tetragonal KTlGeTe5 (211) in I4/mcm
functional: r2SCAN+rVV10
surface energy: 0.35 J/m²

zinc-blende ZnSe, start: r²SCAN
functional: G0W0 from r2SCAN
least direct gap by G0W0 from r2SCAN: 2.81 eV
excess of the least direct gap over the band gap by G0W0 from r2SCAN: 0.00 eV
experiment: band gap 2.7 eV (bulk)

tetragonal Ti2CuSb3 (110) in P-4m2
functional: DFT-PBEsol
surface energy: 1.08 J/m²

monoclinic LaSeS in P21/c
functional: DFT (r2SCAN)
density: 5.62 g/cm³
energy above competing phases: -15 meV/atom
cohesive energy: 5.23 eV/atom